Simulation summary

C_Hf in ordered Hf0.5Zr0.5O2 in Cmmm, No. 65 (chemical potentials referenced to the elemental phases) was studied in r2SCAN with HSE06 band edges (remark: not checked against measurements), where its formation energy with Fermi level in mid gap equals 9.91 eV and its most stable charge with Fermi level in mid gap equals 0.00 e.
Br on C's site in 4H-SiC in P63mc (on the 2b site with 4 Si neighbours at a mean 1.88 Å, with the pure elements as reservoirs) was studied in r2SCAN with HSE06 band edges (remark: not converged with the cell's size; an unsure finite-size correction; not checked against measurements), where its formation energy with Fermi level in mid gap equals 6.42 eV and its most stable charge with Fermi level in mid gap equals 3 e.
Na_i in t-zirconium oxide (chemical potentials referenced to the elemental phases) was studied in HSE06 (remark: a lower state may be missing; not checked against measurements), where its formation energy with Fermi level in mid gap equals 1.23 eV, its most stable charge with Fermi level in mid gap equals 1 e, its formation energy with Fermi level at valence band top (charge +1) equals -1.64 eV and its formation energy with Fermi level at valence band top (charge 0) equals 3.88 eV.
Al_Si in zircon-type hafnium orthosilicate (chemical potentials referenced to the elemental phases) was studied in r2SCAN with HSE06 band edges (remark: not checked against measurements), where its formation energy with Fermi level in mid gap equals 0.30 eV and its most stable charge with Fermi level in mid gap equals -1 e.
Within HSE06, Pt on W's site in 2H-WSe2 in P63/mmc (with the pure elements as reservoirs) (remark: a hybrid suits this metal reservoir poorly; not checked against measurements) is found to have a formation energy with Fermi level in mid gap of 3.60 eV, a most stable charge with Fermi level in mid gap of -1 e, a formation energy with Fermi level at valence band top (charge 0) of 3.60 eV, a formation energy with Fermi level at valence band top (charge -1) of 4.36 eV and a formation energy with Fermi level at valence band top (charge -2) of 5.78 eV.
Within HSE06, Si_Hf in baddeleyite-type hafnium dioxide (chemical potentials referenced to the elemental phases) (remark: a hybrid suits this metal reservoir poorly; not checked against measurements) is found to have a formation energy with Fermi level in mid gap of 4.76 eV, a most stable charge with Fermi level in mid gap of 0.00 e, a formation energy with Fermi level at valence band top (charge +4) of 1.53 eV, a formation energy with Fermi level at valence band top (charge +2) of 2.52 eV, a formation energy with Fermi level at valence band top (charge 0) of 4.76 eV and a formation energy with Fermi level at valence band top (charge -1) of 9.46 eV.